We ran Stillinger-Weber (force field) on Cd$_{2}$SSe (space group P-4m2) (under biaxial strain of +1.5% in the (001) plane) and found that its wavenumber of the lowest-lying optical phonon at the Brillouin zone centre (negative if imaginary) is 117.0 1/cm.
We ran GGA-PBE on La$_{2}$O$_{2}$Te (space group I4/mmm) (under biaxial strain of -1% in the (001) plane) and found that its wavenumber of the lowest-lying optical phonon at the Brillouin zone centre (negative if imaginary) is 70.55 1/cm and its average ε$_{∞}$ is 7.107.
We ran MACE-MPA-0 (machine-learned potential) on AlScBi$_{2}$O$_{6}$ (space group C2/m) and found that its wavenumber of the lowest-lying optical phonon at the Brillouin zone centre (negative if imaginary) is -217.3 1/cm.
When NbFeBa$_{2}$O$_{6}$ (space group P4/mmm) is calculated with CHGNet 0.3.0 (machine-learned potential), the wavenumber of the lowest-lying optical phonon at the Brillouin zone centre (negative if imaginary) is -142.0 1/cm.
When Cd$_{6}$S$_{3}$SeTe$_{2}$ (space group P3m1) is calculated with PET-OMat-S (machine-learned potential), the wavenumber of the lowest-lying optical phonon at the Brillouin zone centre (negative if imaginary) is 20.92 1/cm.
We ran Stillinger-Weber (force field) on ZnHgCdTe$_{3}$ (space group Cm) and found that its wavenumber of the lowest-lying optical phonon at the Brillouin zone centre (negative if imaginary) is 53.61 1/cm.
When HfTiO4 (space group I-4m2) (-0.75% biaxial strain in the (001) plane) is calculated with PET-MAD-S 1.6 (machine-learned potential), the wavenumber of the lowest-lying optical phonon at the Brillouin zone centre (negative if imaginary) is -118.6 1/cm.
When PdPt4Ni3 (space group P4mm) is calculated with EAM (force field), the wavenumber of the lowest-lying optical phonon at the Brillouin zone centre (negative if imaginary) is 88.05 1/cm.